Simulation summary

formula, symmetry, system, theory, HSE06 depth of the defect's deepest level from the nearer band edge [eV]
SrNb2O6, "P2_1/c, #14", Al(i) center, the study of a defect in HSE06 (with r2SCAN's lattice and size correction), 0.76